DFT results

monoclinic CrP₂O₇ [P2₁/c] / r2SCAN+U / density-of-states mass of conduction electrons 1.2 m0 / CB effective density of states at room temperature 3.1e+19 cm⁻³ / energy offset of the next same-spin conduction band 0.00 eV / separation between the spin-up and spin-down conduction band minima 1.93 eV / hole effective mass m_h* 4.1 m0 / m*_DOS,h 4.5 m0
MgZnMnF6 [P-31c] / r2SCAN+U / density-of-states mass of conduction electrons 0.53 m0 / CB effective density of states at room temperature 9.6e+18 cm⁻³ / energy offset of the next same-spin conduction band 1.67 eV / m*_DOS,h 39 m0 / hole effective density of states (Nv) at room temperature 6.2e+21 cm⁻³ / ΔE to next VB (same spin) 0.00 eV
triclinic PbFeCr₂F₈ [P-1] / r2SCAN+U / density-of-states mass of conduction electrons 0.56 m0 / CB effective density of states at room temperature 1e+19 cm⁻³ / energy offset of the next same-spin conduction band 1.86 eV / separation between the spin-up and spin-down conduction band minima 0.15 eV / hole effective mass m_h* 21 m0 / m*_DOS,h 16 m0
trigonal RbMnAtO₆ [P312] / DFT (r2SCAN) / density-of-states mass of conduction electrons 1.8 m0 / CB effective density of states at room temperature 5.9e+19 cm⁻³ / energy offset of the next same-spin conduction band 0.53 eV / m*_DOS,h 25 m0 / hole effective density of states (Nv) at room temperature 3.1e+21 cm⁻³ / ΔE to next VB (same spin) 0.13 eV
monoclinic CsAlP₂Se₃S₄ [C2] / r2SCAN+rVV10 / density-of-states mass of conduction electrons 1.6 m0 / CB effective density of states at room temperature 5.1e+19 cm⁻³ / splitting between the lowest and second-lowest conduction bands 0.38 eV / hole effective mass m_h* 1.1 m0 / m*_DOS,h 2.1 m0 / hole effective density of states (Nv) at room temperature 7.5e+19 cm⁻³
rhombohedral CsPCl₆ [R-3m] / r2SCAN+rVV10 / density-of-states mass of conduction electrons 1.2 m0 / CB effective density of states at room temperature 3.4e+19 cm⁻³ / splitting between the lowest and second-lowest conduction bands 3.21 eV / hole effective mass m_h* 2.4 m0 / m*_DOS,h 5.9 m0 / hole effective density of states (Nv) at room temperature 3.6e+20 cm⁻³
triclinic CdGa₂SeS₃ [P1] / DFT (r2SCAN) / density-of-states mass of conduction electrons 0.22 m0 / CB effective density of states at room temperature 2.7e+18 cm⁻³ / splitting between the lowest and second-lowest conduction bands 1.23 eV / hole effective mass m_h* 1.1 m0 / m*_DOS,h 2.8 m0 / hole effective density of states (Nv) at room temperature 1.2e+20 cm⁻³
triclinic C₅H₁₅NO₇P₂ [P-1] / r2SCAN+rVV10 / density-of-states mass of conduction electrons 1.2 m0 / CB effective density of states at room temperature 3.4e+19 cm⁻³ / splitting between the lowest and second-lowest conduction bands 0.42 eV / hole effective mass m_h* 13 m0 / m*_DOS,h 12 m0 / hole effective density of states (Nv) at room temperature 1.1e+21 cm⁻³
tetragonal K₄US₅ [I4] / r2SCAN+rVV10 / density-of-states mass of conduction electrons 38 m0 / CB effective density of states at room temperature 5.9e+21 cm⁻³ / splitting between the lowest and second-lowest conduction bands 0.14 eV / hole effective mass m_h* 6.8 m0 / m*_DOS,h 5.9 m0 / hole effective density of states (Nv) at room temperature 3.6e+20 cm⁻³
tetragonal NaLa₅S₈ [I-4] / DFT (r2SCAN) / density-of-states mass of conduction electrons 0.81 m0 / CB effective density of states at room temperature 1.8e+19 cm⁻³ / splitting between the lowest and second-lowest conduction bands 0.19 eV / hole effective mass m_h* 1.4 m0 / m*_DOS,h 4.9 m0 / hole effective density of states (Nv) at room temperature 2.7e+20 cm⁻³
triclinic ZrS₄Cl₆ [P-1] / r2SCAN+rVV10 / density-of-states mass of conduction electrons 9.3 m0 / CB effective density of states at room temperature 7.1e+20 cm⁻³ / splitting between the lowest and second-lowest conduction bands 1.28 eV / hole effective mass m_h* 2.0 m0 / m*_DOS,h 4.4 m0 / hole effective density of states (Nv) at room temperature 2.4e+20 cm⁻³
orthorhombic CsH₃ [Cmcm] / DFT (r2SCAN) / density-of-states mass of conduction electrons 1.8 m0 / CB effective density of states at room temperature 6.1e+19 cm⁻³ / splitting between the lowest and second-lowest conduction bands 0.00 eV / hole effective mass m_h* 1.8 m0 / m*_DOS,h 5.5 m0 / hole effective density of states (Nv) at room temperature 3.2e+20 cm⁻³
tetragonal titanium(III) oxyfluoride [P4₁2₁2] / r2SCAN+U / density-of-states mass of conduction electrons 4.4 m0 / CB effective density of states at room temperature 2.3e+20 cm⁻³ / energy offset of the next same-spin conduction band 0.00 eV / separation between the spin-up and spin-down conduction band minima 0.66 eV / hole effective mass m_h* 16 m0 / m*_DOS,h 24 m0
tetragonal RhTaO₄ [I4₁md] / DFT (r2SCAN) / density-of-states mass of conduction electrons 3.8 m0 / CB effective density of states at room temperature 1.9e+20 cm⁻³ / splitting between the lowest and second-lowest conduction bands 0.26 eV / hole effective mass m_h* 1.6 m0 / m*_DOS,h 2.5 m0 / hole effective density of states (Nv) at room temperature 9.7e+19 cm⁻³
monoclinic Tl₅ICl₄ [C2/m] / r2SCAN+rVV10 / density-of-states mass of conduction electrons 0.52 m0 / CB effective density of states at room temperature 9.4e+18 cm⁻³ / splitting between the lowest and second-lowest conduction bands 1.13 eV / hole effective mass m_h* 0.51 m0 / m*_DOS,h 0.86 m0 / hole effective density of states (Nv) at room temperature 2e+19 cm⁻³
monoclinic Ca₄BiAsI₂ [P2/m] / r2SCAN+rVV10 / density-of-states mass of conduction electrons 0.71 m0 / CB effective density of states at room temperature 1.5e+19 cm⁻³ / splitting between the lowest and second-lowest conduction bands 0.05 eV / hole effective mass m_h* 0.69 m0 / m*_DOS,h 1.3 m0 / hole effective density of states (Nv) at room temperature 3.6e+19 cm⁻³
monoclinic Rb₃ZrS₃ [C2/m] / r2SCAN+rVV10 / density-of-states mass of conduction electrons 0.75 m0 / CB effective density of states at room temperature 1.6e+19 cm⁻³ / splitting between the lowest and second-lowest conduction bands 0.42 eV / hole effective mass m_h* 1.9 m0 / m*_DOS,h 3.9 m0 / hole effective density of states (Nv) at room temperature 1.9e+20 cm⁻³
rhombohedral calcium nitride bromide [R-3m] / DFT (r2SCAN) / density-of-states mass of conduction electrons 1.5 m0 / CB effective density of states at room temperature 4.4e+19 cm⁻³ / splitting between the lowest and second-lowest conduction bands 1.37 eV / hole effective mass m_h* 6.1 m0 / m*_DOS,h 21 m0 / hole effective density of states (Nv) at room temperature 2.4e+21 cm⁻³
monoclinic BaPbBe₂F₈ [C2/m] / DFT (r2SCAN) / density-of-states mass of conduction electrons 4.3 m0 / CB effective density of states at room temperature 2.2e+20 cm⁻³ / splitting between the lowest and second-lowest conduction bands 0.75 eV / hole effective mass m_h* 9.8 m0 / m*_DOS,h 14 m0 / hole effective density of states (Nv) at room temperature 1.4e+21 cm⁻³
Ca2Sn2Se5 [Cmc21] / r2SCAN+rVV10 / density-of-states mass of conduction electrons 0.20 m0 / CB effective density of states at room temperature 2.2e+18 cm⁻³ / splitting between the lowest and second-lowest conduction bands 0.89 eV / hole effective mass m_h* 0.88 m0 / m*_DOS,h 1.4 m0 / hole effective density of states (Nv) at room temperature 4e+19 cm⁻³
monoclinic Zn₂Pd₃O₈ [C2/m] / DFT (r2SCAN) / density-of-states mass of conduction electrons 3.4 m0 / CB effective density of states at room temperature 1.6e+20 cm⁻³ / splitting between the lowest and second-lowest conduction bands 0.36 eV / hole effective mass m_h* 3.2 m0 / m*_DOS,h 3.6 m0 / hole effective density of states (Nv) at room temperature 1.7e+20 cm⁻³
tetragonal KNaIn₂Cl₈ [I-4] / r2SCAN+rVV10 / density-of-states mass of conduction electrons 0.54 m0 / CB effective density of states at room temperature 9.9e+18 cm⁻³ / splitting between the lowest and second-lowest conduction bands 1.11 eV / hole effective mass m_h* 5.2 m0 / m*_DOS,h 11 m0 / hole effective density of states (Nv) at room temperature 9.8e+20 cm⁻³
SrTiF6 [R-3m] / DFT (r2SCAN) / density-of-states mass of conduction electrons 15 m0 / CB effective density of states at room temperature 1.5e+21 cm⁻³ / splitting between the lowest and second-lowest conduction bands 0.00 eV / hole effective mass m_h* 2.9 m0 / m*_DOS,h 3.6 m0 / hole effective density of states (Nv) at room temperature 1.7e+20 cm⁻³
orthorhombic C₆H₇BrN₂O₂ [Fdd2] / r2SCAN+rVV10 / density-of-states mass of conduction electrons 10 m0 / CB effective density of states at room temperature 7.9e+20 cm⁻³ / splitting between the lowest and second-lowest conduction bands 0.00 eV / hole effective mass m_h* 6.3 m0 / m*_DOS,h 7.7 m0 / hole effective density of states (Nv) at room temperature 5.4e+20 cm⁻³
tetragonal Ba₃Lu₂O₅S [P4/mmm] / DFT (r2SCAN) / density-of-states mass of conduction electrons 0.56 m0 / CB effective density of states at room temperature 1.1e+19 cm⁻³ / splitting between the lowest and second-lowest conduction bands 0.20 eV / hole effective mass m_h* 1.6 m0 / m*_DOS,h 4.0 m0 / hole effective density of states (Nv) at room temperature 2e+20 cm⁻³
LaGdO2Br2 [P4mm] / r2SCAN+rVV10 / density-of-states mass of conduction electrons 17 m0 / CB effective density of states at room temperature 1.8e+21 cm⁻³ / energy offset of the next same-spin conduction band 0.00 eV / hole effective mass m_h* 1.8 m0 / m*_DOS,h 5.3 m0 / hole effective density of states (Nv) at room temperature 3.1e+20 cm⁻³
tetragonal LiCuO [I4/mmm] / DFT (r2SCAN) / density-of-states mass of conduction electrons 0.98 m0 / CB effective density of states at room temperature 2.4e+19 cm⁻³ / splitting between the lowest and second-lowest conduction bands 1.20 eV / hole effective mass m_h* 3.3 m0 / m*_DOS,h 3.0 m0 / hole effective density of states (Nv) at room temperature 1.3e+20 cm⁻³
monoclinic NbP₄O₁₂ [C2/c] / DFT (r2SCAN) / density-of-states mass of conduction electrons 17 m0 / CB effective density of states at room temperature 1.7e+21 cm⁻³ / energy offset of the next same-spin conduction band 0.03 eV / m*_DOS,h 18 m0 / hole effective density of states (Nv) at room temperature 1.9e+21 cm⁻³ / ΔE to next VB (same spin) 3.00 eV
triclinic C₃₀H₂₂Cl₆N₆Pd [P-1] / r2SCAN+rVV10 / density-of-states mass of conduction electrons 6.9 m0 / CB effective density of states at room temperature 4.6e+20 cm⁻³ / splitting between the lowest and second-lowest conduction bands 0.01 eV / hole effective mass m_h* 8.9 m0 / m*_DOS,h 5.6 m0 / hole effective density of states (Nv) at room temperature 3.3e+20 cm⁻³
trigonal SrInMoF₆ [P-31c] / r2SCAN+U / density-of-states mass of conduction electrons 0.59 m0 / CB effective density of states at room temperature 1.1e+19 cm⁻³ / energy offset of the next same-spin conduction band 0.70 eV / separation between the spin-up and spin-down conduction band minima 0.05 eV / hole effective mass m_h* 1.9 m0 / m*_DOS,h 1.9 m0
monoclinic C₁₄H₁₂N₂O₅S [P2₁] / r2SCAN+rVV10 / density-of-states mass of conduction electrons 9.8 m0 / CB effective density of states at room temperature 7.7e+20 cm⁻³ / splitting between the lowest and second-lowest conduction bands 0.00 eV / hole effective mass m_h* 4.6 m0 / m*_DOS,h 9.8 m0 / hole effective density of states (Nv) at room temperature 7.7e+20 cm⁻³
tetragonal Ra₂Fe₂O₅ [P4/mmm] / r2SCAN+U / density-of-states mass of conduction electrons 0.82 m0 / CB effective density of states at room temperature 1.8e+19 cm⁻³ / energy offset of the next same-spin conduction band 0.81 eV / hole effective mass m_h* 1.9 m0 / m*_DOS,h 5.3 m0 / hole effective density of states (Nv) at room temperature 3e+20 cm⁻³